GGA-PBEsol run on Zr2CSe in R-3m finished: near-Fermi-level density of states (DOS, window half-width ≈ 0.2 eV) = 0.297 states/eV per atom, average Fermi velocity = 3.637 10⁵ m/s
DFT-LDA run on rhombohedral Al4C3 in R-3m finished: unit-cell edge length a = 3.312 Å, c-axis length = 24.77 Å [observed: a = 3.33, c = 24.98 Å (D7_1 type)]
RPBE run on (10-11) PdIr surface in R-3m, 4.7 Å film finished: electron work function = 4.83 eV
r²SCAN run on (11-20) ZrTiC2 surface in R-3m, 8.0 Å film finished: near-Fermi-level density of states (DOS, window half-width ≈ 0.2 eV) = 0.349 states/eV per atom
PBE+D3(BJ) run on Se in P3121 finished: unit-cell edge length a = 4.064 Å, c-axis length = 5.134 Å [observed: a = 4.36, c = 4.95 Å (gray, 298 K)]
DFT-LDA run on CSi2 in P3m1, (11-20) surface, 9.6 Å film finished: near-Fermi-level density of states (DOS, window half-width ≈ 0.2 eV) = 0.225 states/eV per atom
PBE+U run on Na4InVO6 in Cm finished: calculated E_g = 2.56 eV
GGA-PBEsol run on (1 1 0) CoAgAl2 surface in P4/mmm, 6.0 Å film finished: near-Fermi-level density of states (DOS, window half-width ≈ 0.2 eV) = 0.696 states/eV per atom, spin polarization near E_F = -26.06 %, largest atomic spin magnetic moment = 0.476 μB
WC run on LaSb2 in Cmce, (110) surface, 4.4 Å film finished: electron work function = 4.13 eV
GGA-PBEsol run on Ga3AlN4 in Amm2, neutral N vacancy defect (next to 4 Ga), 32-atom cell (remark: doubtful) finished: total spin magnetic moment of the cell = 0.160 μB, largest atomic spin magnetic moment = 0.013 μB
HSE06@PBE run on HfO2, thin film exposing the (001) face, about 10 Å thick finished: calculated E_g = 5.42 eV
WC run on SnSi7 in P3m1, P incorporated on the Si sublattice (site 1 of 7), 1 in 28 finished: near-Fermi-level density of states (DOS, window half-width ≈ 0.4 eV) = 0.167 states/eV per atom